DFT results

Crystal, Symmetry, Theory, Result
CoNiPt, P3112, r²SCAN, density 13.98 g/cm3; decomposition energy (negative if stable) 29 meV atom⁻¹; E_coh 5.11 eV/atom; total density of states (TDOS) at EF 0.81 per eV per atom
Ta2WFe, Fm-3m, r²SCAN, density 15.96 g/cm3; decomposition energy (negative if stable) 87 meV atom⁻¹; E_coh 7.15 eV/atom; total density of states (TDOS) at EF 0.58 per eV per atom
chalcopyrite InGaP2, I-42d, r²SCAN, density 4.48 g/cm3; decomposition energy (negative if stable) 12 meV atom⁻¹; E_coh 3.44 eV/atom
Sr4SnBi4, "P-43n, No. 218", r²SCAN+rVV10, density 6.32 g/cm3; decomposition energy (negative if stable) 30 meV atom⁻¹; E_coh 3.26 eV/atom
Sc3HfN4, "P63/mmc, No. 194", r²SCAN, density 6.72 g/cm3; decomposition energy (negative if stable) 69 meV atom⁻¹; E_coh 6.81 eV/atom; total density of states (TDOS) at EF 0.15 per eV per atom
Li6Al5NbO12, "R3m, No. 160", r²SCAN, density 3.86 g/cm3; E_coh 5.73 eV/atom
Ag3TaSe2S2, Pmn21, r²SCAN+rVV10, density 6.16 g/cm3; decomposition energy (negative if stable) 72 meV atom⁻¹; E_coh 4.11 eV/atom
PtHfO4, Imma, r²SCAN, density 10.45 g/cm3; E_coh 6.07 eV/atom